{"formula": "orthorhombic lead zinc selenide PbZnSe2", "sg": "Pmn2_1", "case": "constrained to the HgZnSe2 lattice", "xc": "r2SCAN meta-GGA", "remark": "doubtful: a control may not isolate what it is meant to, or may not be quite as described", "computed minimum direct band gap [eV]": 1.282}
{"formula": "rhombohedral potassium lanthanum oxide KLaO2", "sg": "R-3m", "xc": "PBE0@PBE", "computed minimum direct band gap [eV]": 6.186}
{"formula": "trigonal K6O2S", "sg": "P-31m", "case": "under 6 GPa pressure", "xc": "PBEsol0", "computed minimum direct band gap [eV]": 3.679}
{"formula": "orthorhombic CsHO", "sg": "Cmc2_1", "case": "under biaxial strain of +3% in the (001) plane, other dimensions fixed", "xc": "evGW0@r2SCAN", "computed minimum direct band gap [eV]": 6.320}